Calculated properties

[PBEsol ΔSCF on r2SCAN+rVV10 geometries] bare monoclinic ZrO2(-111), surface Zr atom (bonded to 7 O, and to S of the adsorbate; 1.5 Å below the adsorbate-free surface's top heavy atom) beside reacted MeSH (split into CH3S (on Zr) and H (on O)), coverage 0.75 per nm² (remark: its lab check passed, but had no case like this; other products may be lower; less sure for a transition metal in a compound): Zr 3d5/2 binding energy shift relative to the substrate peak = 0.01 eV